{"formula": "amorphous oxide of In and Zn in the atomic ratio 2:1", "case": "O atom (bonded to 2 In and 2 Zn; 3.73 Å from the defect) at interstitial H (charge +1; as a hydroxyl; nearest metals Zn at 2.3 Å, In at 2.6 Å, In at 2.6 Å, Zn at 2.6 Å and In at 2.9 Å)", "xc": "LAK on r2SCAN geometries", "remark": "such values missed their lab check; a learned potential made the glass", "nuclear quadrupole coupling constant C_Q of ¹⁷O [MHz]": -2.97}
{"formula": "alpha-quartz silicon dioxide", "case": "vanadium on the Si site, charge +1, atom: O with 1 Si at 1.68 Å and 1 V at 1.70 Å, 1.7 Å from the defect", "xc": "PBEsol ΔSCF on r2SCAN geometries", "remark": "such values missed their lab check", "O 1s core-level binding energy shift from the defect-free crystal [eV]": 0.94}
{"formula": "InGaZnO4 (amorphous, low density, 5.24 g/cm³)", "case": "Ga atom (bonded to 3 O and 1 H; to 4 O without the defect; 1.74 Å from the defect) at an O vacancy holding two H (charge +2; as one H on metal and a hydroxyl; the missing O was bonded to 2 Ga and 2 Zn; nearest metals Ga at 1.8 Å, Ga at 1.9 Å, Zn at 2.6 Å, Zn at 3.4 Å and Zn at 3.6 Å)", "xc": "HSE06 on r2SCAN geometries", "remark": "such values missed their lab check; a learned potential made the glass; includes a lasting rearrangement of the glass", "⁷¹Ga quadrupolar coupling constant C_Q [MHz]": 24.9}
{"formula": "V_Au on the Al–Au-terminated P21/m AuAl(10-1) surface", "case": "ideal cut, lowest-energy termination, cell with β = 92°", "xc": "DFT-r2SCAN", "remark": "not checked against measurements; this ideal face wouldn't be stable in equilibrium", "effective formation energy with chemical potentials set by the stoichiometric bulk crystal at 300 °C [eV]": 0.42}
{"formula": "O3 on Si0.5Ge0.5(100) with Si–OH and Ge–H on every dimer, arranged on alternate sides of the row", "case": "coverage 0.82 per nm², reacted: split into 3 × O (on Si), 2 O-O bonds opened", "xc": "RPBE-D3//r2SCAN+rVV10", "remark": "not checked against measurements; one random arrangement of the alloy; other products may be lower", "energy of reactive adsorption from the gas phase, negative for exothermic adsorption [eV]": -10.71}
{"formula": "NH4⁺-assisted Ga–N cleavage by aqueous HF2⁻ in the Ga(OH)2(H2O)-NHGa(OH)2(H2O) model of GaN", "case": "3 further explicit waters, etchant at 1 mol/L, its parts already together, a path on which the metal first binds the new group", "xc": "ωB97M-V/C-PCM//B3LYP-D4", "remark": "this method missed its lab check; the change with temperature is unreliable; the metal has fewer neighbors than in many solids, so may react far more easily than its film; the metal may hold too few waters; ωB97M-V's barriers on metals are below measured ones; forms with a further bridge, which can be much lower, were left out", "log10 of the Eyring rate constant per bond (s⁻¹) at 80 °C and 1 M preassociated etchant": 4.5}
{"formula": "β-silicon nitride", "sg": "P63/m", "case": "O-C pair (O_N–C_Si), charge 0, spin 1/2, on the N site with 3 Si at a mean 1.73 Å, about Cs symmetry, nucleus: Si with 4 N at 1.72 to 1.77 Å, 2.79 Å from the atom with the most spin, mean of 2 alike", "xc": "PBEsol on HSE06 geometries", "remark": "the isotropic part lacks core polarization", "isotropic hyperfine constant a(²⁹Si) [MHz]": -4.88, "²⁹Si anisotropic HFCC A_aniso (A∥ = A_iso + 2A_aniso) [MHz]": -1.42}
{"formula": "bare anatase TiO2(101)", "case": "etch step HF(g) → F (on 1 Ti) + H (on 1 O) (HF splitting its H-F bond, starting over Ti and O), 1.16 nm² cell", "xc": "transition-state theory on r2SCAN+rVV10", "remark": "not checked against measurements", "log10 of the rate constant (s⁻¹) from the adsorbed state at 25 °C": 11.5, "log10 of the rate constant (s⁻¹) from the adsorbed state at 250 °C": 11.8, "log10 of the rate constant (s⁻¹) from the adsorbed state at 600 °C": 12.0}
{"formula": "amorphous mixed oxide of indium, gallium and zinc in the atomic proportions 2:1:2", "case": "In atom (bonded to 6 O; 2.77 Å from the defect) at interstitial H (charge +1; as a hydroxyl; nearest metals In at 2.6 Å, Zn at 2.7 Å, In at 2.7 Å, In at 2.7 Å and In at 2.8 Å)", "xc": "LAK on r2SCAN geometries", "remark": "such values missed their lab check, which had only other elements; a learned potential made the glass", "¹¹⁵In quadrupolar coupling constant C_Q [MHz]": 190}
{"formula": "[AlMe2(OiPr)]2 adsorbed on hydroxylated α-Al2O3(0001), with 15.3 bridging OH per nm²", "case": "coverage 0.73 per nm², intact", "xc": "HSE06-D3//r2SCAN+rVV10", "remark": "not checked against measurements", "adsorption energy, defined as E(adsorbate/surface) − E(surface) − E(free adsorbate) [eV]": -1.04}
{"formula": "parallel-oriented MoS2 bilayer during a lateral shift of its top layer from AbA BcB to AbA CaC stacking", "case": "under a vertical pressure of 0.5 GPa, sites lettered from the bottom, anions in capitals", "xc": "DFT (LDA)", "remark": "not checked against measurements", "a (constrained to the monolayer lattice constant aML) [Å]": 3.120, "change in the electrostatic potential step (top vacuum minus bottom vacuum) [mV]": 187.3, "switchable 2D sheet polarization (half the size of the change in dipole per area normal to the plane) [pC/m]": 0.829, "barrier height along the sliding path [meV per unit cell]": 23.35, "interlayer sliding barrier per unit area [meV Å⁻²]": 2.769, "peak shear stress between the layers [MPa]": 785}
{"formula": "NH-precovered Ir(111) (7.8 NH per nm²) with adsorbed N2H4", "case": "1.03 nm² cell", "xc": "optB88-vdW//rev-vdW-DF2", "remark": "the same calculation in rev-vdW-DF2 missed its lab check on clean surfaces; the layer rearranges into a higher form than its reference, and a lower one may exist", "energy of adsorption (negative = exothermic) [eV]": -0.75, "coverage-induced change in adsorption energy from the clean surface (positive if weaker) [eV]": 0.90}
{"formula": "one adsorbed cobalt atom on a dimerized Si(100)-(2×1) surface whose dimer atoms each carry a single chlorine atom", "xc": "r2SCAN+rVV10", "remark": "this method missed its lab check on metal adatoms; it lies within the top layers, so is no ordinary adatom; functionals disagree on its spin", "energy change on adsorbing an isolated atom on the surface (negative if bound) [eV]": -3.479}
{"formula": "amorphous mixed oxide of indium, gallium and zinc in the atomic proportions 10:1:1", "case": "O atom (bonded to 3 In; to 3 In and 1 Zn without the defect; 2.76 Å from the defect) at an O vacancy holding one H (charge +1; as H on metal; the missing O was bonded to 3 In; nearest metals In at 2.0 Å, In at 2.3 Å, In at 2.4 Å, In at 3.1 Å and In at 3.6 Å)", "xc": "DFT-r2SCAN", "remark": "such values missed their lab check; a learned potential made the glass", "nuclear quadrupole coupling constant C_Q of ¹⁷O [MHz]": 3.46, "quadrupole asymmetry parameter η": 0.09}
{"formula": "gaseous Ir(allyl)⁻", "case": "doublet, anion of: (allyl)iridium", "xc": "ωB97X-D3(BJ)", "shortest distance from the central iridium atom to a ligand carbon atom [Å]": 2.044, "longest Ir(center)–C(ligand) distance [Å]": 2.049}
{"formula": "second intermediate along the reaction coordinate for Ga–N cleavage by HF2⁻ in water (GaN modeled as a Ga(OH)2(H2O)-NHGa(OH)2(H2O) cluster)", "case": "3 further explicit waters, etchant at 1 mol/L, a path on which the metal first binds the new group; at this point: with the bond whole and a new group other than water on the metal", "xc": "B3LYP-D4/C-PCM", "length of the Ga–N bond to the leaving group [Å]": 1.958}